Simulation summary

compound, symmetry, case, method, remark, result, measured
EuI2 (europium(II) iodide), #14, -, DFT (PBEsol), -, highest spin magnetic moment among all atomic sites 6.939 Bohr magnetons, -
Y3MnAl3Si2, #189, "(10-10) slab, d_slab = 5.9 Å", HSE06 hybrid DFT, not the ground state; doubtful, E_vac − E_F 3.1 eV, -
θ-tantalum nitride, -, "Pd(Ta), 25% Pd doping", r2SCAN meta-GGA, -, unit-cell parameter a 2.967 Å; c 2.853 Å; avg. dopant–NN distance (6 neighbors) 2.332 Å; relative change in volume per atom 1.441 %, -
Sc4Pd2AuAg, R-3m, "neutral Sc-on-Ag antisite, 32-atom cell, from the pure elements", r2SCAN meta-GGA, -, ΔE_f 1.2 eV, -
SrAu3Ge, C2/m, "neutral Sr interstitial, 30-atom cell", HSE06 hybrid DFT, "doubtful: the average over energy may be far from the value at the Fermi level itself, and can even change the other way", mean density of states in a window of roughly ±0.4 eV centred on E_F 0.324 states/eV per atom, -
Heusler TiCo2Al, Fm-3m, "Pt substituting for Co, 1 in 16", r2SCAN meta-GGA, -, unit-cell parameter a 5.837 Å; avg. dopant–NN distance (8 neighbors) 2.594 Å; relative change in volume per atom 1.953 %, -
WNi8, #139, "(0 0 1) slab, d_slab = 3.5 Å", WC, -, mean density of states in a window of roughly ±0.2 eV centred on E_F 1.655 states/eV per atom, -
Pb2SSe, Pmmm, "neutral Se-on-Pb antisite (next to 6 Se), 24-atom cell", r2SCAN meta-GGA, doubtful, cell spin magnetic moment 0.213 Bohr magnetons; highest spin magnetic moment among all atomic sites 0.078 Bohr magnetons, -
bct tin, #139, "(0 0 1) slab, d_slab = 6.7 Å", HSE06 hybrid DFT, -, theoretical band gap E_g 0.0 eV, "bulk Sn (α, Fd-3m): band gap 0.0 eV (300 K)"
ordered RbAu3Sn0.5Si0.5, #160, -, revTPSS, -, theoretical band gap E_g 0.0 eV, -
TaNi2Te2, #62, "sheet, 2L", HSE12s, -, theoretical band gap E_g 0.0 eV, -
Cd2HgZnSe4, Amm2, "neutral Hg vacancy, 32-atom cell", mBEEF, "doubtful: the moment doesn't fit the electron count, so bands are partly filled on this k-mesh", cell spin magnetic moment 1.641 Bohr magnetons; highest spin magnetic moment among all atomic sites 0.225 Bohr magnetons, -